DFT results

Calculations on a V_Ta^{0} center in Ta2NbO6 [P4_2/mnm] (36-atom cell) with WC yield a density of states within about 0.4 eV of the Fermi level of 0.278 states/eV per atom.

Calculations on Ti6PdIn [Pm-3] with r2SCAN+SOC yield a density of states within about 0.4 eV of the Fermi level of 1.188 states/eV per atom.

With r²SCAN, we obtain for Zn substituting for In (site 2 of 5) in NiAg8In5 [Amm2] (20% Zn) a density of states within about 0.4 eV of the Fermi level of 0.317 states/eV per atom.

With MVS, we obtain for CaCuSb [P6_3/mmc] (remark: doubtful: the average over energy may be far from the value at the Fermi level itself, and can even change the other way) a density of states within about 0.4 eV of the Fermi level of 0.139 states/eV per atom.